DFT results

[our DFT code (PBEsol)] Al2O3: α-Al2O3 with 1 Mg and 2 H added, and 1 Al removed, in charge state +1, structure b574e9: E − E_initial = -0.80 eV
[r²SCAN+rVV10] LiCoN (lithium cobalt nitride) (Pmma): average volume per atom = 10.5 Å³/atom
[PBE] intermetallic Ac₃Sn (100) surface (Pm3̄m): E_surf = 0.65 J m-2
[r2SCAN] intermetallic ScCoNi (R3m): average volume per atom = 13.6 Å³/atom
[our DFT code (r²SCAN)] ZnO doped to 10^15 cm⁻³ with silver and grown at 800 °C with the anion chemical potential a fraction 1 of the way from the anion-poor to the anion-rich limit (remark: an upper limit): log10 of the compensating charge density in cm⁻³ = 12
[r2SCAN] CaRhGe (calcium rhodium germanide) (P4/nmm): net spin moment = 0.00 μB per atom
[our DFT code (r²SCAN)] WSe₂ doped to 10^19 cm⁻³ with niobium and grown at 1100 °C with the anion chemical potential a fraction 0.75 of the way from the anion-poor to the anion-rich limit (remark: in holes, at the solubility limit): doping limit in cm⁻³ (log10) = 21.08
[r2SCAN] SrGaSnH (P3m1): theoretical band gap E_g = 0.76 eV
[our DFT code (PBEsol)] Si: silicon with 2 Pt and 2 H added, in charge state −2, structure 8eb3fe: E − E_initial = 0.38 eV
[r²SCAN+rVV10] KPdTe (potassium palladium telluride) (P4/nmm), (101) facet: E_surf = 0.34 J m-2
[HSE06, with the vacuum from r²SCAN+rVV10] Cd2GeS4 (I-42m), (101) surface: IP (HSE06) = 7.19 eV, HSE06 electron affinity of the most stable surface = 3.98 eV
[PBE] KAuSn3 (I4mm): mass density = 6.68 g/cm³, atomization energy per atom = 2.96 eV/atom, electronic DOS g(E_F) = 0.43 per eV per atom
[TASK] K₂MgCl₄ (potassium magnesium chloride) (I4/mmm): theoretical band gap E_g = 8.20 eV
[PBE] intermetallic Zr₃In (Pm3̄m): heat of formation = -0.25 eV/atom
[r2SCAN] Sr2Ir3Ge (R-3m): average volume per atom = 19.1 Å³/atom
[r2SCAN] AsTeTi (011) surface (Immm): work function = 4.98 eV
[r2SCAN] Ba2IrTaO6 (Fm-3m): K_0 = 188 GPa
[PBE] BaAlSi (P-6m2), (0001) surface: E_surf = 0.76 J m-2
[r2SCAN] Mg₃Ti₂O₅ (magnesium titanium oxide) (P3̄m1), (101̄2) facet: E_surf = 1.40 J m-2
[r2SCAN] TaMnFeSi (tantalum manganese iron silicide) (F4̄3m): heat of formation = -0.31 eV/atom
[VASP (PBEsol)] 4H-SiC with aluminum doping of 10^17.6 cm⁻³ for a growth temperature of 1200 °C and an anion share of 1: log10 hole carrier concentration (cm-3) = 17.16, supersaturation in energy terms = -0.940 eV
[r²SCAN+rVV10] ScNbSb (Cmcm): net spin moment = 0.00 μB per atom
[r2SCAN] Ag (Fm-3m): net spin moment = 0.00 μB per atom
[PET-MAD (on structures that it relaxed, not DFT)] intermetallic ScCuSn (101̄2) surface (P6₃mc): MLIP activation barrier E_a for H₂ dissociation from the gas phase at MLIP-optimized geometries = 0.00 eV, energy barrier for H₂(ads) dissociation from a machine learning force field (MLFF), with structures optimised by the same model = 0.07 eV